Rb3AsS3 (space group P2_13, No. 198) by r²SCAN+rVV10 → nearest-neighbour bond length d(As–S) 2.27 Å, nearest-neighbour bond length d(Rb–S) 3.24 Å
AgAu10Ga2 (space group Fmmm, No. 69) by DFT-r2SCAN → average Bader charge of Ag 0.35 e, average Bader charge of Au -0.20 e, average Bader charge of Ga 0.81 e
LiGaSnO4 (space group Imma) by DFT-HSE06 → calculated band gap E_g 4.52 eV
SrHI2 (space group C2/m, No. 12) by r²SCAN+rVV10 → electron effective mass m* 0.74 m0
ScPtZnIn (space group F-43m, No. 216) by DFT-r2SCAN → single-crystal elastic constant C11 129 GPa, single-crystal elastic constant C12 118 GPa, single-crystal elastic constant C44 67.1 GPa
Hf2(PO4)2(SO4) (space group Cc, No. 9) by r²SCAN shifted to the HSE06 gap → E_onset (direct absorption, α = 1/μm) 6.96 eV, calculated absorption edge offset above E_g 0.06 eV, E_onset (direct absorption, α = 10/μm) 7.20 eV, direct optical absorption coefficient α at λ = 589 nm 0.00 per μm, theoretical maximum power conversion efficiency of a 0.5 μm thick solar cell from direct absorption 0.0 %
Mn2PtO6 (space group P321) by r²SCAN+U → average QTAIM atomic volume of Mn 6.8 Å3, average QTAIM atomic volume of Pt 11.7 Å3, average QTAIM atomic volume of O 10.3 Å3
ScCrTeO6 (space group P-31c, No. 163) by r²SCAN+U → Θ_CW -37 K
double perovskite Gd2MgIrO6 by DFT-r2SCAN → enthalpy of formation -2.74 eV per atom
CaCu2O4 (space group Pmna, No. 53) by DFT-r2SCAN → electron DOS effective mass 4.6 m0, electron effective density of states (Nc) at 300 K 2.5e+20 cm⁻³, energy offset of the second conduction band from the first 0.00 eV, hole effective mass m_h* 3.6 m0, density of states effective mass of holes 7.4 m0, VB effective density of states at 300 K 5.1e+20 cm⁻³
AgNi2VSe4 (space group P-42m, No. 111) by DFT-r2SCAN → DOS at E_F 0.43 per eV per atom
WRh5Pt6 (space group Immm, No. 71) by DFT-r2SCAN → DOS at E_F with SOC 1.09 per eV per atom, cohesive energy per atom with spin-orbit coupling (SOC) 5.53 eV per atom